Within r²SCAN, LiNd₂O₃H (space group Immm) is found to have a highest spin magnetic moment among all atomic sites of 2.907 Bohr magnetons. Within GGA-PBEsol, a substitutional Zn impurity at the Ga site (site 5 of 5) in Ga₅AlN₃As₃ (space group P3m1) (1/15 substitution) (remark: doubtful: the cell isn't fully relaxed) is found to have a substitution energy of 0.03 eV. Within HSE12, a substitutional Zr impurity at the Ta site in TaW₄Mo (space group P2₁/m) (1/4 substitution) is found to have a density of electronic states g(E) within roughly 0.4 eV on either side of the Fermi level of 0.309 states/eV per atom. a (1 0 0)-oriented KNa₂VO₄ surface (space group I4̄2m) (d_slab = 14.3 Å) was studied in GGA-PBEsol, where its electron affinity equals 2.70 eV.